{"formula": "amorphous Nb2O5", "case": "reaction Nb-O + NH3 → Nb-NH2 + H-O of one molecule with one Nb-O bond, at one 1.84 Å bond picked for a low transition state, with the attacked Nb bonded to 5 O, and the leaving O to 2 Nb at an angle of 132° to the bond", "xc": "r2SCAN on r2SCAN+rVV10 geometries", "remark": "the same calculation in r2SCAN+rVV10 missed its lab check on reaction energies; a learned potential made the glass; other bonds change too; the search is unsure in glasses with a metal", "E(product) − E(empty glass) − E(free molecule) [eV]": -0.89}
{"formula": "AlH2(CH2CHCH2)(ads) → AlH(CH2CHCH2)(ads) + H(ads) on Al-terminated Ni2Al3(10-11)", "xc": "r2SCAN+rVV10//rev-vdW-DF2", "remark": "this method puts whole depositions too far uphill", "ΔE_rxn (species adsorbed separately) [eV]": -0.19}
{"formula": "C2H5* splitting into CH3* and CH2* on the (110) facet of D0₂₃-ZrAl3, Al-terminated", "xc": "RPBE//rev-vdW-DF2", "remark": "not checked against measurements", "ΔE_rxn (species adsorbed separately) [eV]": -0.27}
{"formula": "the reaction Al(C2H5)2(Cp)* → Al(C2H5)(Cp)* + C2H5* on Al-terminated NiAl(100)", "xc": "r2SCAN+rVV10//rev-vdW-DF2", "remark": "this method puts whole depositions too far uphill; an adsorbate's ring lies on the surface, and has nearly left its metal", "ΔE_rxn (species adsorbed separately) [eV]": -0.19}
{"formula": "the reaction CH3N(CH3)NH* → CH3N(CH2)NH* + H* on Pt(111)", "xc": "optB88-vdW//rev-vdW-DF2", "remark": "not checked against measurements", "ΔE_rxn (species adsorbed separately) [eV]": 0.12}
{"formula": "the reaction cyclo[CH(SiI2)CHCHCHCH]* → (Cp)* + SiI2* on Si-terminated ZrSi2(021) (axes c < a < b)", "xc": "optB88-vdW//rev-vdW-DF2", "remark": "not checked against measurements", "ΔE_rxn (species adsorbed separately) [eV]": -0.47}
{"formula": "formation of cyclo[CCCH2CH2CCCH2CH]* and H* from cyclo[CCCH2CH2CCHCH2CH]* on the Ir(100) facet", "xc": "r2SCAN+rVV10//rev-vdW-DF2", "remark": "not checked against measurements", "ΔE_rxn (species adsorbed separately) [eV]": -0.67}
{"formula": "GaN(10-10) surface without adsorbates", "case": "reaction H2O → OH* + H* (dissociative adsorption), 0.99 nm² supercell", "xc": "RPBE//r2SCAN+rVV10", "remark": "not checked against measurements", "energy change on going from the separated reactants to the product [eV]": -1.54, "reaction energy relative to the separated reactants, product at the best site found [eV]": -1.90}
{"formula": "H/Si(100)-(2×1) with H-Si-Si-H dimers", "case": "etch step (*Si)2(*SiH)SnH + H(g) → (*Si)(*SiH)SnH2 + *Si• (H• breaking the Sn-Si back bond, from the Sn side; Sn in place of the reacting Si atom), cell area 1.18 nm²", "xc": "r2SCAN+rVV10", "remark": "not checked against measurements", "E_rxn (product minus isolated reactants) [eV]": -0.83}
{"formula": "α-Al2O3(1-102) fluorinated to 8.2 terminal F and 8.2 bridging F per nm²", "case": "etch step *AlF + *O + HF(g) + H2O(g) → *AlF-F + *O-H + H2O(g), where F is shared with Al (HF splitting its H-F bond over AlF and O, with H2O as the proton's relay), at a site with one Al that starts bonded to O at 1.83, O at 1.85, O at 1.88, O at 1.94, O at 2.00 and F at 1.93 Å, 1.22 nm² cell", "xc": "r2SCAN+rVV10", "remark": "not checked against measurements; other bonds change too; the surface is metastable, as it has a lower form", "overall reaction energy (isolated reactants to isolated products) [eV]": 0.30, "reaction energy E_rxn (separated reactants to separated products, best of the sites sampled) [eV]": -0.70}
{"formula": "H-transfer step from adsorbed SiHCl to the Rh(100) surface, SiHCl* → SiCl* + H*", "xc": "r2SCAN+rVV10//rev-vdW-DF2", "remark": "not checked against measurements", "ΔE_rxn (species adsorbed separately) [eV]": -1.34}
{"formula": "SiH2Cl2* dissociation into SiHCl2* and H* on the Si-terminated (112) surface of tetragonal WSi2 with 14.5 preadsorbed O atoms per nm²", "case": "supercell area of 1.24 nm²", "xc": "RPBE//rev-vdW-DF2", "remark": "not checked against measurements; the surface itself rearranges; it may split as it lands; the layer rearranges into a higher form than its reference, and a lower one may exist; an adsorbed state may be short-lived; the layer rearranges into a lower form than its reference; the layer has a lower arrangement that the search missed; may include a further rebuilding of the surface", "ΔE_rxn (species adsorbed separately) [eV]": 0.96}
{"formula": "Ru(OH)(a) → RuO(a) + H(a) on RuAl(110)-Al/Ru", "xc": "optB88-vdW//rev-vdW-DF2", "remark": "this method puts whole depositions too far uphill", "ΔE_rxn (species adsorbed separately) [eV]": 0.01}
{"formula": "amorphous ZnSnO3", "case": "reaction Sn-O + HF → Sn-F + H-O of one molecule with one Sn-O bond, at one 2.05 Å bond picked for a low transition state, with the attacked Sn bonded to 6 O, and the leaving O to 3 Sn at angles of 109° and 144° to the bond", "xc": "r2SCAN+rVV10", "remark": "this method missed its lab check on reaction energies; a learned potential made the glass; other bonds change too; the search is unsure in glasses with a metal; the attacked bond doesn't fully break; the energy may include a settling of the glass", "E(product) − E(empty glass) − E(free molecule) [eV]": -0.16}
{"formula": "reaction Hf(NH3)Cp2Cl2* → Hf(NH3)Cp2Cl* + Cl* on Hf/N-terminated HfN(100)", "xc": "rev-vdW-DF2", "remark": "this method puts whole depositions too far uphill", "ΔE_rxn (species adsorbed separately) [eV]": -0.55}
{"formula": "Si0.5Ge0.5(100)-(2×1), with one F on each dimer atom", "case": "etch step H(g) → H (on its neighbour Si), with the surface's Ge-Si parted (the first reaction of H• near the Ge-Si dimer bond of (*Si)2(*SiF)GeF), near the site: one Si atom starts bonded to F at 1.59, Ge at 2.38, Ge at 2.39, Ge at 2.46 Å, 1.22 nm² cell", "xc": "r2SCAN+rVV10", "remark": "not checked against measurements; its electronic state is in doubt; one random arrangement of the alloy", "energy change from the separated reactants to the product [eV]": -1.33}
{"formula": "dissociation of adsorbed HCOOH to adsorbed HCOO and H on Ru(10-15) with 1.8 preadsorbed acetylacetonate ligands per nm²", "case": "1.69 nm² cell, acac: acetylacetonate", "xc": "rev-vdW-DF2", "remark": "not checked against measurements", "ΔE_rxn (species adsorbed separately) [eV]": -1.16}
{"formula": "surface reaction of adsorbed MoO2Br2 with adsorbed Si, giving adsorbed MoO2Br and SiBr, on the mixed Mo/Si-terminated (110) face of tetragonal MoSi2", "xc": "r2SCAN+rVV10//rev-vdW-DF2", "remark": "this method puts whole depositions too far uphill", "ΔE_rxn (species adsorbed separately) [eV]": 0.65}
{"formula": "Ge(110), with one H on each top Ge atom", "case": "etch step (*Ge)(*GeH)2GeH + Cl2(g) → (*Ge)(*GeH)GeHCl + *GeHCl (Cl2 breaking the Ge-Ge chain bond), 1.36 nm² cell", "xc": "r2SCAN+rVV10", "remark": "not checked against measurements", "E_rxn (product minus isolated reactants) [eV]": -1.85}
{"formula": "4H-SiC(000-1) slab whose top C atoms each carry one H", "case": "etch step (*Si)3CH + OH(g) → (*Si)3C• + H2O(g) (OH• taking H), 0.98 nm² supercell", "xc": "r2SCAN+rVV10", "remark": "not checked against measurements; on the hexagonally stacked one of this polytype's two terraces", "overall reaction energy, separated reactants to separated products [eV]": -0.88, "energy of reaction from the isolated reactants to the adsorbed products, without desorption [eV]": -1.20, "desorption energy of the gaseous reaction product [eV]": 0.32}
{"formula": "otherwise unpassivated AlAs(110) surface", "case": "reaction PHC(CH3)3* → PH* + H* + CH2C(CH3)2(g) (β-hydride elimination; the group's β H atom goes to a surface As atom that is bonded to its site) at two bonded surface atoms (Al-PHC(CH3)3 and As-H), 1.36 nm² supercell", "xc": "HSE06-D3(BJ)//r2SCAN+rVV10", "remark": "not checked against measurements", "reaction energy ΔEr to the isolated products [eV]": 3.01}
{"formula": "bare zinc-blende ZnS(110)", "case": "etch step *SH + *SH → *S + H2S(g) (H2S forming from SH and a neighbouring SH; once the site has reacted with 2 HCl), 1.22 nm² supercell", "xc": "HSE06-D3(BJ)//r2SCAN+rVV10", "remark": "not checked against measurements; other bonds change too; the initial surface may have a lower form", "surface reaction energy before product desorption [eV]": 0.56}
{"formula": "densified form of amorphous SiO2", "case": "reaction Si-O + NH3 → Si-NH2 + H-O of one molecule with one Si-O bond, lowest obtained in a survey of bonds of the same type", "xc": "PBE0-D3(BJ) on r2SCAN+rVV10 geometries", "remark": "the same calculation in r2SCAN+rVV10 missed its lab check on reaction energies; the glass is a bond-switching model", "E(product) − E(empty glass) − E(free molecule) [eV]": -0.38}
{"formula": "surface reaction SiH3Cl(ads) → SiH2Cl(ads) + H(ads) on Co/Si-terminated CoSi(100) initially covered with PF3 at 4.3 per nm²", "case": "supercell area of 1.17 nm²", "xc": "RPBE//rev-vdW-DF2", "remark": "not checked against measurements; it may split as it lands", "ΔE_rxn (species adsorbed separately) [eV]": 0.11}
{"formula": "hydroxylated bixbyite Y2O3(111), with 3.1 bridging OH per nm²", "case": "etch step *Y + *OH + HF(g) + HF(g) → *Y-F + HF(g) + H2O(g) (HF turning OH into H2O, with a second HF as the proton's relay), 1.94 nm² supercell", "xc": "RPBE//r2SCAN+rVV10", "remark": "not checked against measurements", "overall reaction energy, separated reactants to separated products [eV]": -0.69}
{"formula": "Ta(CH3)* → Ta(CH2)* + H* on the N-terminated ε-TaN(10-11) surface", "xc": "rev-vdW-DF2", "remark": "this method puts whole depositions too far uphill", "ΔE_rxn (species adsorbed separately) [eV]": -0.57}
{"formula": "the reaction SiH3CH3* → CH3* + SiH3* on Ni-terminated δ-Ni2Si(100) (axes b < a < c) precovered with 2.9 PF3 per nm²", "case": "1.05 nm² cell", "xc": "optB88-vdW//rev-vdW-DF2", "remark": "not checked against measurements; it may split as it lands; the layer rearranges into a higher form than its reference, and a lower one may exist", "ΔE_rxn (species adsorbed separately) [eV]": 0.11}
{"formula": "β-Ga2O3(010) covered by 5.8 terminal OH and 5.8 bridging OH groups per nm²", "case": "etch step *Ga + *OH + HF(g) + NH3(g) → *Ga-F + H2O(g) + NH3(g) (HF turning OH into H2O, with NH3 as the proton's relay), cell area 1.37 nm²", "xc": "RPBE//r2SCAN+rVV10", "remark": "not checked against measurements", "overall reaction energy (isolated reactants to isolated products) [eV]": -0.03, "reaction energy E_rxn (separated reactants to separated products, best of the sites sampled) [eV]": -0.51, "ΔE_rxn from isolated reactants to adsorbed products (before desorption) [eV]": -1.06}
{"formula": "step CH2C(CH)N* → CH2CN* + CH* on the (001) surface of η2-CuAl (b < c < a) with Al/Cu termination", "xc": "r2SCAN+rVV10//rev-vdW-DF2", "remark": "not checked against measurements; the surface itself rearranges", "ΔE_rxn (species adsorbed separately) [eV]": -0.32}
{"formula": "SiH3CH3* → CH3* + SiH3* on the Ni/Si-terminated NiSi(111) surface with 0.6 iPr-dad nm⁻² preadsorbed", "case": "1.54 nm² cell, iPr-dad: 1,4-diisopropyl-1,4-diazabutadiene", "xc": "optB88-vdW//rev-vdW-DF2", "remark": "not checked against measurements; an adsorbed state may be short-lived", "ΔE_rxn (species adsorbed separately) [eV]": -1.19}
{"formula": "formation of Ti(CH3)Cl2* and HCl* from Ti(CH3)Cl3* and H* on the Si-terminated (021) surface of C49-TiSi2 (lattice constants a < c < b)", "xc": "RPBE//rev-vdW-DF2", "remark": "this method puts whole depositions too far uphill; an adsorbed state has a lower form, perhaps behind a barrier; the surface itself rearranges", "ΔE_rxn (species adsorbed separately) [eV]": 0.84}
{"formula": "otherwise unpassivated InAs(110) surface", "case": "reaction H* + H* → H2(g) (recombinative desorption) at two top atoms that face each other across a trough (In-H and As-H), 1.57 nm² supercell", "xc": "RPBE//r2SCAN+rVV10", "remark": "not checked against measurements", "reaction energy ΔEr to the isolated products [eV]": -0.66, "ΔE_rxn (adsorbed products, before desorption) [eV]": -0.62, "energy cost of desorbing the gaseous product from the surface [eV]": -0.04}